- zircon-type hafnium silicate, Co_Hf, charge 0, spin 5/2, about Cs symmetry: hybrid DFT (HSE06) total spin-up minus spin-down population of the Co atoms 3.25 electrons, total spin-up minus spin-down population of the Hf atoms -0.01 electrons, total spin-up minus spin-down population of the O atoms 1.75 electrons, total spin-up minus spin-down population of the Si atoms 0.01 electrons